Relaxed structures from a DFT study of the reaction ZnEt* → Zn* + Et* (further dissociation; following ZnEt2 → ZnEt* + Et*; the grafted Zn is bonded to three Co of the surface) on bare Co(0001)

They can include metastable forms and reference structures, such as a clean host or a free molecule. Learned potentials proposed many of the starting structures, and made any amorphous part.

A slab (C4Co64H10Zn, net moment 115.1 μB), relaxed in r2SCAN+rVV10 with the first 32 atoms held:
79
Lattice="9.8533 0 0 -4.9267 8.5332 0 0 0 25" pbc="T T F"
Co 0 1.422 6
Co 2.463 1.422 6
Co 4.927 1.422 6
Co 7.39 1.422 6
Co -1.232 3.556 6
Co 1.232 3.556 6
Co 3.695 3.556 6
Co 6.158 3.556 6
Co -2.463 5.689 6
Co 0 5.689 6
Co 2.463 5.689 6
Co 4.927 5.689 6
Co -3.695 7.822 6
Co -1.232 7.822 6
Co 1.232 7.822 6
Co 3.695 7.822 6
Co 1.232 0.711 8.001
Co 3.695 0.711 8.001
Co 6.158 0.711 8.001
Co 8.622 0.711 8.001
Co 0 2.844 8.001
Co 2.463 2.844 8.001
Co 4.927 2.844 8.001
Co 7.39 2.844 8.001
Co -1.232 4.978 8.001
Co 1.232 4.978 8.001
Co 3.695 4.978 8.001
Co 6.158 4.978 8.001
Co -2.463 7.111 8.001
Co 0 7.111 8.001
Co 2.463 7.111 8.001
Co 4.927 7.111 8.001
Co -0.003 1.421 10.044
Co 2.464 1.438 10.066
Co 4.925 1.433 10.063
Co 7.39 1.421 10.059
Co -1.239 3.569 10.069
Co 1.243 3.55 10.06
Co 3.695 3.556 10.08
Co 6.15 3.56 10.078
Co -2.469 5.691 10.077
Co -0.016 5.686 10.068
Co 2.47 5.684 10.061
Co 4.924 5.681 10.077
Co -3.69 7.815 10.064
Co -1.243 7.817 10.064
Co 1.227 7.82 10.056
Co 3.69 7.824 10.057
Co 0.002 2.847 11.949
Co 1.237 0.712 11.957
Co 3.688 0.683 11.961
Co 6.136 0.72 11.996
Co 8.653 0.726 12.001
Co 4.924 2.824 12.039
Co 7.391 2.798 11.975
Co 1.199 4.988 11.951
Co 3.681 4.985 12.037
Co 6.178 4.97 12.011
Co -2.455 7.126 12.044
Co 0.04 7.131 11.981
Co 2.461 7.086 11.998
Co 4.894 7.126 11.962
Co 2.47 2.852 12.067
Co -1.243 4.975 12.065
C 3.702 3.573 13.73
C -2.492 5.681 13.719
Zn 7.398 0.012 13.95
H 4.7 3.135 13.98
H 3.834 4.658 13.972
H 6.355 5.255 13.958
H -2.625 6.766 13.964
H 2.577 1.93 14.65
H 1.713 3.468 14.646
H -1.393 4.029 14.651
H -0.521 5.564 14.663
C 2.7 3.011 14.753
C -1.51 5.11 14.756
H 3.052 3.211 15.772
H -1.874 5.31 15.771

A slab (C4Co64H10Zn, net moment 115.2 μB), relaxed in r2SCAN+rVV10 with the first 32 atoms held:
79
Lattice="9.8533 0 0 -4.9267 8.5332 0 0 0 25" pbc="T T F"
Co 0 1.422 6
Co 2.463 1.422 6
Co 4.927 1.422 6
Co 7.39 1.422 6
Co -1.232 3.556 6
Co 1.232 3.556 6
Co 3.695 3.556 6
Co 6.158 3.556 6
Co -2.463 5.689 6
Co 0 5.689 6
Co 2.463 5.689 6
Co 4.927 5.689 6
Co -3.695 7.822 6
Co -1.232 7.822 6
Co 1.232 7.822 6
Co 3.695 7.822 6
Co 1.232 0.711 8.001
Co 3.695 0.711 8.001
Co 6.158 0.711 8.001
Co 8.622 0.711 8.001
Co 0 2.844 8.001
Co 2.463 2.844 8.001
Co 4.927 2.844 8.001
Co 7.39 2.844 8.001
Co -1.232 4.978 8.001
Co 1.232 4.978 8.001
Co 3.695 4.978 8.001
Co 6.158 4.978 8.001
Co -2.463 7.111 8.001
Co 0 7.111 8.001
Co 2.463 7.111 8.001
Co 4.927 7.111 8.001
Co -0.008 1.419 10.037
Co 2.464 1.448 10.08
Co 4.926 1.432 10.059
Co 7.388 1.421 10.058
Co 1.252 3.546 10.074
Co -1.24 3.569 10.066
Co 3.688 3.552 10.086
Co 6.152 3.56 10.073
Co -2.469 5.691 10.077
Co -0.017 5.685 10.063
Co 2.47 5.685 10.058
Co 4.925 5.682 10.071
Co -3.69 7.815 10.061
Co -1.244 7.816 10.06
Co 1.227 7.82 10.055
Co 3.688 7.823 10.056
Co 1.23 0.699 11.949
Co -0.012 2.846 11.941
Co 1.196 4.997 11.947
Co 3.695 0.676 11.956
Co 6.134 0.72 11.995
Co 8.649 0.724 11.997
Co 4.929 2.829 12.028
Co 7.389 2.796 11.973
Co 3.69 4.984 12.026
Co 6.178 4.971 12.008
Co -2.454 7.124 12.042
Co 0.04 7.13 11.979
Co 2.461 7.082 11.998
Co 4.892 7.125 11.959
Co -1.245 4.975 12.065
Co 2.454 2.844 12.153
C 3.763 3.597 13.717
C -2.501 5.68 13.723
Zn 7.395 0.009 13.946
H 1.807 2.483 13.926
H 4.736 3.142 14.006
H 3.864 4.668 14.001
H 6.342 5.268 13.963
H -2.619 6.766 13.967
C 2.636 2.956 14.53
H -0.516 5.499 14.633
H -1.456 4.008 14.675
C -1.524 5.095 14.757
H 3.006 2.138 15.15
H 2.121 3.694 15.147
H -1.856 5.338 15.773

A slab (C4Co64H10Zn, net moment 115.2 μB), relaxed in r2SCAN+rVV10 with the first 32 atoms held:
79
Lattice="9.8533 0 0 -4.9267 8.5332 0 0 0 25" pbc="T T F"
Co 0 1.422 6
Co 2.463 1.422 6
Co 4.927 1.422 6
Co 7.39 1.422 6
Co -1.232 3.556 6
Co 1.232 3.556 6
Co 3.695 3.556 6
Co 6.158 3.556 6
Co -2.463 5.689 6
Co 0 5.689 6
Co 2.463 5.689 6
Co 4.927 5.689 6
Co -3.695 7.822 6
Co -1.232 7.822 6
Co 1.232 7.822 6
Co 3.695 7.822 6
Co 1.232 0.711 8.001
Co 3.695 0.711 8.001
Co 6.158 0.711 8.001
Co 8.622 0.711 8.001
Co 0 2.844 8.001
Co 2.463 2.844 8.001
Co 4.927 2.844 8.001
Co 7.39 2.844 8.001
Co -1.232 4.978 8.001
Co 1.232 4.978 8.001
Co 3.695 4.978 8.001
Co 6.158 4.978 8.001
Co -2.463 7.111 8.001
Co 0 7.111 8.001
Co 2.463 7.111 8.001
Co 4.927 7.111 8.001
Co 1.229 3.558 10.032
Co 2.464 5.689 10.048
Co -0.006 1.416 10.058
Co 2.466 1.423 10.051
Co 4.942 1.417 10.083
Co 7.392 1.422 10.08
Co -1.251 3.575 10.091
Co 3.697 3.553 10.056
Co 6.162 3.559 10.083
Co -2.465 5.691 10.088
Co -0.024 5.682 10.075
Co 4.928 5.681 10.06
Co -3.687 7.822 10.061
Co -1.243 7.818 10.06
Co 1.233 7.836 10.063
Co 3.695 7.83 10.051
Co 0.017 2.855 11.93
Co 4.909 7.118 11.937
Co 1.25 0.719 11.979
Co 3.702 0.697 11.984
Co 8.641 0.69 12.028
Co 7.367 2.809 12.027
Co 2.431 2.861 11.969
Co 4.906 2.859 11.994
Co 1.233 4.988 11.956
Co 3.699 4.965 11.995
Co 6.149 4.968 12.035
Co -2.457 7.129 12.033
Co 0.031 7.134 11.951
Co 2.461 7.074 11.956
Co 6.172 0.711 12.108
Co -1.234 4.977 12.138
C 7.516 1.327 13.745
C -2.536 5.773 13.715
H 8.6 1.054 13.886
Zn 3.542 2.154 13.949
H 7.506 2.409 14.017
H -0.646 4.57 13.966
H 6.355 5.297 14.008
H -2.676 6.842 13.996
C -1.39 5.186 14.544
H 1.984 8.017 14.731
C 6.768 0.56 14.845
H 5.691 0.746 14.828
H -0.795 5.974 15.007
H -1.758 4.502 15.312
H 7.139 0.853 15.835

A slab (C4Co64H10Zn, net moment 115.1 μB), relaxed in r2SCAN+rVV10 with the first 32 atoms held:
79
Lattice="9.8533 0 0 -4.9267 8.5332 0 0 0 25" pbc="T T F"
Co 0 1.422 6
Co 2.463 1.422 6
Co 4.927 1.422 6
Co 7.39 1.422 6
Co -1.232 3.556 6
Co 1.232 3.556 6
Co 3.695 3.556 6
Co 6.158 3.556 6
Co -2.463 5.689 6
Co 0 5.689 6
Co 2.463 5.689 6
Co 4.927 5.689 6
Co -3.695 7.822 6
Co -1.232 7.822 6
Co 1.232 7.822 6
Co 3.695 7.822 6
Co 1.232 0.711 8.001
Co 3.695 0.711 8.001
Co 6.158 0.711 8.001
Co 8.622 0.711 8.001
Co 0 2.844 8.001
Co 2.463 2.844 8.001
Co 4.927 2.844 8.001
Co 7.39 2.844 8.001
Co -1.232 4.978 8.001
Co 1.232 4.978 8.001
Co 3.695 4.978 8.001
Co 6.158 4.978 8.001
Co -2.463 7.111 8.001
Co 0 7.111 8.001
Co 2.463 7.111 8.001
Co 4.927 7.111 8.001
Co 0.009 1.419 10.057
Co 2.461 1.428 10.083
Co 4.912 1.417 10.067
Co 7.389 1.425 10.052
Co -1.24 3.57 10.069
Co 1.24 3.552 10.055
Co 3.684 3.551 10.06
Co 6.158 3.564 10.064
Co -2.467 5.694 10.078
Co -0.017 5.687 10.069
Co 2.462 5.691 10.051
Co 4.937 5.685 10.065
Co -3.691 7.828 10.077
Co -1.243 7.831 10.086
Co 1.232 7.82 10.054
Co 3.69 7.822 10.056
Co -0.02 2.859 11.941
Co 1.236 0.69 12.036
Co 6.135 0.721 11.986
Co 8.653 0.725 11.987
Co 7.393 2.792 11.985
Co 2.472 2.862 12.041
Co 4.95 2.852 11.959
Co 1.228 4.978 11.957
Co 3.699 4.979 11.965
Co 6.151 4.957 12.039
Co -2.446 7.089 12.022
Co 0.035 7.133 11.968
Co 2.462 7.081 12.006
Co 4.895 7.124 11.962
Co 3.685 0.723 12.073
Co -1.236 4.984 12.066
C 2.447 1.467 13.726
C -2.492 5.69 13.723
Zn 7.415 0.024 13.942
H 2.255 2.551 13.943
H 1.46 0.999 13.971
H 6.351 5.269 13.962
H -2.624 6.774 13.965
H -0.499 5.486 14.622
H -1.172 8.483 14.647
H -1.475 4.019 14.698
C 3.453 0.992 14.788
H 4.362 1.596 14.76
C -1.516 5.109 14.759
H 3.016 1.078 15.789
H -1.836 5.377 15.773
